- Cu2Co4Nb3Ta3 (I4/mmm): DFT (PBEsol) energy of formation -0.04 eV per atom
- ordered Sn0.6Si0.3Ge0.1 (Cm): PET-OMAD-S (machine-learned potential) shear modulus (Hill average) 23.62 GPa, Young's modulus (Hill average) 61.42 GPa, highest zone-centre vibration of the computed cell 426.9 cm⁻¹, energy of mixing from Sn3Si2 and Sn3Ge2 in the Imm2 structure 0.078 meV/atom, Poisson's ratio (Hill average) 0.300, Vickers hardness (empirical estimate) 3.567 GPa
- BaSr3O4 (Cmmm), Pb substituting for Ba, 1 in 4: HSE06 hybrid DFT calculated widest gap near the Fermi level 3.595 eV, calculated gap between filled and empty levels 3.595 eV
- In8Au (I4/mmm): DFT (PBEsol) density of states within about 0.2 eV of the Fermi level 0.423 states/eV per atom
- CuCo3AlTa (R3m): DFT (PBEsol) net moment 0.24 μB per atom
- clinopyroxene ZnCaGe2O6, (001)-oriented surface, d_slab = 5.2 Å: HSE06 hybrid DFT ionization potential 7.46 eV
- AcOBr (actinium oxybromide) (P4/nmm): DD-r2SCANH calculated widest gap near the Fermi level 6.312 eV, calculated gap between filled and empty levels 6.312 eV
- Nb3Br8 (triniobium octabromide), Hf_Nb center in a sheet, substituted fraction x = 1/9: r2SCAN+SOC (remark: doubtful: the average over energy may be far from the value at the Fermi level itself, and can even change the other way) density of states within about 0.4 eV of the Fermi level 0.222 states/eV per atom
- GaInSc3N5 (R3m), Sn_In center, substituted fraction x = 1/4: r2SCAN+D3(BJ)-ATM+SOC (remark: doubtful: it includes the strain energy of another functional's geometry) substitution energy 0.57 eV
- TaSi2 (tantalum disilicide) (P3_212), Y_Ta center, substituted fraction x = 1/9: rev-vdW-DF2 density of states within about 0.4 eV of the Fermi level 0.269 states/eV per atom
- NiPdZn10 (Imm2): DFT (PBEsol) energy of formation -0.18 eV per atom
- SnCuAg2Se4 (I-4), Au_Cu center, substituted fraction x = 1/4: rev-vdW-DF2 density of states within about 0.4 eV of the Fermi level 0.530 states/eV per atom